| Crystal | System | Method | Remark | Zr 3d5/2 relative binding energy (substrate line set to zero) [eV] |
|---|---|---|---|---|
| hydroxylated monoclinic ZrO$_{2}$($\bar{1}$11) surface (4.5 bridging OH/nm²) | surface Zr atom (bonded to 6 O, and to O of the adsorbate; 1.3 Å below the adsorbate-free surface's top heavy atom) beside reacted SOCl2 (split into OS (on O and Zr), HCl (with H from the slab, on Zr) and Cl (on Zr)), adsorbed at a surface density of 0.75 × 10¹⁴ per cm² | PBEsol ΔSCF on r2SCAN+rVV10 geometries | its lab check passed, but had no case like this; other products may be lower; less sure for a transition metal in a compound | 0.32 |